| Crystal | Space group | Method | Remark | Result |
|---|---|---|---|---|
| tetragonal barium peroxide | I4/mmm | r²SCAN0 | - | theoretical widest gap near the Fermi level 4.755 eV; theoretical gap between filled and empty levels 4.755 eV |
| Mg<sub>3</sub>IrO<sub>6</sub> | R-3 | hybrid DFT (HSE06) | not the ground state | theoretical widest gap near the Fermi level 1.643 eV; theoretical gap between filled and empty levels 1.643 eV; largest spin moment on one atom 1.498 μB |